DFT results

* In3Ga4AlAs8 (space group Pm, No. 6), (010)-plane biaxial strain: +2%: DFT (LDA) V/N 24.9 Å³ per atom
* Tl2MnF5 (space group P4/mmm, No. 123): PET-OMat-S (machine-learned potential) (remark: without LO-TO splitting) highest-frequency Γ mode without LO–TO splitting 530 cm^-1